First-principles data

A Nb_Hf center in monoclinic hafnium dioxide (P2₁/c) was studied in r2SCAN with HSE06 band edges (remark: less sure for a partly filled d or f shell; a charge may not be stable; the host's gap may be too narrow; this method missed its lab check), where its (−/2−) charge transition level above the VBM equals 5.66 eV and its (−/2−) charge transition level below the CBM equals 0.03 eV. Within PBEsol on r2SCAN+rVV10 geometries, a Pca2_1 Hf₀.₅Zr₀.₅O₂ (100) slab in vacuum (6 cation layers) (Ps along c, interleaved Hf and Zr atomic layers, double-sided H₂O adsorption, 3 per side per 26 Å² cell) (remark: not checked against measurements; some molecules are loosely bound and turn easily; sensitive to the arrangement of H) is found to have a difference in vacuum energy level, positively poled face minus negatively poled face of -1.22 eV. Within PBEsol, nickel monoaluminide (NiAl) (Pm-3m) (pure shear stress on the (110) plane in the [1-11] direction) is found to have a τ_true at shear strain γ = 1.4% of 0.71 GPa, a τ_true at shear strain γ = 3.5% of 1.73 GPa, a τ_true at shear strain γ = 7% of 3.25 GPa, a τ_true at shear strain γ = 10.5% of 4.54 GPa, a τ_true at shear strain γ = 14% of 5.68 GPa and a τ_true at shear strain γ = 17.5% of 6.62 GPa. Within r2SCAN, amorphous Pd80Si20 (without spin) (remark: not checked against measurements; a learned potential made the glass) is found to have a material density of 10.20 g/cc and a density of states at the Fermi level of 0.42 states/(eV atom). The mean line of the regular Ti atoms inside the electrode in a stack of amorphous Ta₂O₅ layer between (001)-oriented TiN electrodes was studied in PBEsol on r2SCAN geometries (remark: one small model of the interface), where its std. dev. over atoms of the initial-state Ti 2p BE shift equals 0.04 eV. Within r2SCAN + Boltzmann transport with electron-phonon scattering, rock salt lutetium monosulfide (Fm-3m) (remark: this method missed its lab check on Hall coefficients for a constant mean free path; the phonons aren't converged) is found to have an ordinary low-field Hall coefficient RH at 295 K (negative for electrons) of -2.07 ×10⁻¹⁰ m³/C and a Hall mobility limited by electron-phonon scattering at T = 295 K of 7.9 cm²/(V s). an O vacancy capturing one H in amorphous Ga-Zn-O (Ga:Zn = 1:2) (charge state -1, H bonded to Ga (1.55 Å), closest O 2.77 Å away from H) was studied in r2SCAN (remark: a learned potential made the glass; this method's wavenumbers just missed their lab check), where its highest harmonic wavenumber of H equals 1960 cm⁻¹ and its Bader charge of H equals -0.38 e. Within ωB97M-V//ωB97X-D3(BJ), the reaction AlH(CH₃)₂(g) + Si₂Cl₆(g) → Al(SiCl₃)(CH₃)₂(g) + SiHCl₃(g) is found to have an Eckart tunnelling factor κ at 100 °C for the highest TS of 1, an Eckart tunnelling factor κ at 200 °C for the highest TS of 1, an Eckart tunnelling factor κ at 300 °C for the highest TS of 1 and an Eckart tunnelling factor κ at 400 °C for the highest TS of 1. Within r2SCAN+rVV10, the reaction Si-CH3 + NH3 → Si-NH2 + CH4 of one molecule with one Si-CH3 bond in organosilicate glass (SiCOH) with CH3/Si = 1 (Si₂₂C₂₂O₃₃H₆₆ model) (attack at the Si of one SiO3C1 unit, 1.83 Å bond taken as typical, leaving C attached to 3 H and 1 Si at 110°, 111° and 111° to this bond) (remark: the glass is a bond-switching model) is found to have a calculated Eg(Γ) before the molecule arrives of 5.89 eV. A Ga atom (bonded to 5 O; 3.18 Å from the defect) at an O vacancy holding one H (charge +1; as H on metal; the missing O was bonded to 2 In and 1 Ga; nearest metals In at 2.0 Å, In at 2.4 Å, Ga at 2.4 Å, Ga at 3.2 Å and Zn at 3.5 Å) in amorphous In-Ga-Zn oxide (In:Ga:Zn = 3:1:2) was studied in HSE06 on r2SCAN geometries (remark: such values missed their lab check; a learned potential made the glass), where its ⁷¹Ga quadrupole coupling C_Q (eQV_zz/h) equals -19.4 MHz. decomposition of adsorbed Rh(CH₂CHCH₂)(CO) to adsorbed Rh(CO) and adsorbed CH₂CHCH₂ on the Rh(111) surface was studied in rev-vdW-DF2 (remark: this method puts whole depositions too far uphill), where its reaction energy for separately adsorbed reactants and products equals 0.10 eV. gaseous CH3CF2 (name: 1,1-difluoroethyl radical) was studied in binary-encounter-Bethe (BEB) theory on Hartree-Fock orbitals with an ωB97M-V threshold (remark: not checked against measurements), where its total ionization cross section at an incident electron energy of 70 eV equals 5.86 Å², its total ionization cross section at an incident electron energy of 100 eV equals 6.15 Å², its total ionization cross section at an incident electron energy of 200 eV equals 5.42 Å², its total ionization cross section at an incident electron energy of 500 eV equals 3.46 Å² and its total ionization cross section at an incident electron energy of 1000 eV equals 2.18 Å². Within ωB97M-V//ωB97X-D3(BJ), the gas-phase dissociative electron attachment e⁻ + MoCpCl(CO)2 → MoCl(CO)2 + Cp⁻ (remark: not checked against measurements; a ground state's spin is unsure) is found to have a thermodynamic energy threshold E_thr at 0 K of 2.19 eV. Within LAK on r2SCAN geometries, an O atom (bonded to 3 In and 1 Zn; 2.99 Å from the defect) at interstitial H (charge +1; as a hydroxyl; nearest metals Zn at 2.3 Å, Zn at 2.6 Å, In at 2.6 Å, In at 2.6 Å and Ga at 2.8 Å) in amorphous InGaZnO_x (In/Ga/Zn molar ratio 5/1/3) (remark: such values missed their lab check; a learned potential made the glass; the sign means little, as η is near 1) is found to have a ¹⁷O quadrupolar coupling constant C_Q of 1.66 MHz. Within scalar-relativistic CCSD(T), an isolated neutral N–V atom pair (zero of energy at infinitely separated atoms, lowest electronic state obtained) (remark: not checked against measurements) is found to have an energy relative to the separated atoms at R = 0.35 Å of 982.0 eV, an energy relative to the separated atoms at R = 0.4 Å of 710.6 eV, an energy relative to the separated atoms at R = 0.45 Å of 525.4 eV, an energy relative to the separated atoms at R = 0.5 Å of 387.9 eV, an energy relative to the separated atoms at R = 0.6 Å of 208.7 eV and an energy relative to the separated atoms at R = 0.7 Å of 111.2 eV. anatase TiO₂ co-doped with 1 Sc substituting for Ti and 1 interstitial H per 8 formula units (space group Cm, lowest-energy configuration sampled, fully relaxed at zero pressure) was studied in r2SCAN+rVV10 (remark: not checked against measurements), where its effective number of neighbours coordinating scandium equals 5.9, its Δr_max(Sc) from the ideal site equals 0.05 Å, its Δr_max(O) from the ideal site equals 0.51 Å, its mean distance between hydrogen and its coordinating neighbours equals 0.975 Å, its min. H bond length equals 0.975 Å and its effective number of neighbours coordinating hydrogen equals 1. the gas-phase reaction Ga(NEt2) → Ga(NHEt) + C2H4 was studied in PBE0-D3(BJ), where its size of the imaginary frequency along the reaction coordinate at the transition state equals 1431 cm⁻¹, its breaking C-H bond length in the transition state equals 1.562 Å, its breaking N-C bond length in the transition state equals 1.495 Å and its internuclear distance of the partially formed N-H bond in the activated complex equals 1.222 Å. the reaction cyclo[C(C(C)(CH2))CCC(CH2)CHCH]* → cyclo[C(CC)CCC(CH2)CHCH]* + CH2* on Ru(10-15) was studied in rev-vdW-DF2 (remark: this method missed its lab check), where its activation barrier relative to the adsorbed reactant equals 1.42 eV. Na on Zn's site in ZnInGaO4 (R3m) was studied in DD-RSH-CAM (remark: a lower state may be missing; the carriers may be the host's own; a charge may not be stable; a further charge may be stable; this method missed its lab check), where its maximum stable charge state equals 1 e. Within LDA, Hf₀.₅Zr₀.₅O₂, polar orthorhombic Pca21 structure, O sublattice 1.56% vacant with no charge compensation (film orientation (111), biaxial strain +2%, alloy model: one Hf₁₆Zr₁₆O₆₃ SQS, domain state: single, tensor axes: 1 = long axis, 3 = P direction from the fluorite reference) (remark: not checked against measurements) is found to have a piezoelectric constant e33 of -1.61 C/m², a piezoelectric constant e31 of -1.65 C/m², a piezoelectric constant e32 of -1.56 C/m², a piezoelectric constant e15 of -0.24 C/m² and a piezoelectric constant e24 of 0.77 C/m². An ordered monolayer of the thiol C11H24S (R-SH → RS* + ½ H2, R = undecyl) on bare TiN(100) (3.74 molecules per nm², 1 per cell) was studied in r2SCAN+rVV10 on rev-vdW-DF2 geometries (remark: this kind of calculation missed its lab check; such changes were mostly too negative), where its work-function modification Δϕ due to the coating equals 1.09 eV. Within B2GP-PLYP-D3(BJ)//ωB97X-D3(BJ), the gas-phase ion-pair formation e⁻ + GeHMeCl → GeHCl⁻ + CH3⁺ + e⁻ (remark: not checked against measurements) is found to have a thermodynamic energy threshold E_thr at 0 K of 10.28 eV. Within scalar-relativistic r2SCAN, an isolated neutral Be–Ca atom pair (lowest electronic state found, interaction energy divided by the bare nuclear Coulomb repulsion) (remark: not checked against measurements) is found to have a V(r)/[Z₁Z₂e²/(4πε₀r)] at a separation of 0.7 Å of 0.0610, a V(r)/[Z₁Z₂e²/(4πε₀r)] at a separation of 0.8 Å of 0.0454, a V(r)/[Z₁Z₂e²/(4πε₀r)] at a separation of 0.9 Å of 0.0329, a V(r)/[Z₁Z₂e²/(4πε₀r)] at a separation of 1 Å of 0.0238, a V(r)/[Z₁Z₂e²/(4πε₀r)] at a separation of 1.1 Å of 0.0174 and a V(r)/[Z₁Z₂e²/(4πε₀r)] at a separation of 1.2 Å of 0.0131. Ge(100)-(2×1) with one Cl on each dimer atom and adsorbed SiH₃(NiPr₂) (coverage 0.78 per nm², reacted: split into SiC6H16NCl (with Cl from the surface, unbound) and H (on Ge), 1 Si-H bond opened) was studied in HSE06-D3//r2SCAN+rVV10 (remark: not checked against measurements; other products may be lower), where its reactive adsorption energy relative to the gas-phase molecule (negative = exothermic) equals -1.07 eV.